First-principles data

a-SiO2 (4.1 OH/nm²), band of the O-H stretch of weakly hydrogen-bonded OH bonded to Si (one mode per cell) at the reacting site before the step O-H* + O-HfI3* → (O)2HfI2* + HI (earlier: HfI4 binds at O-H and loses I as HI), 1.5 nm² supercell; r²SCAN+rVV10 (remark: such values missed their lab check in r2SCAN+rVV10; one small patch, and a learned potential made the glass); harmonic wavenumber: 3652 cm-1; harmonic wavenumber with D in place of H: 2660 cm-1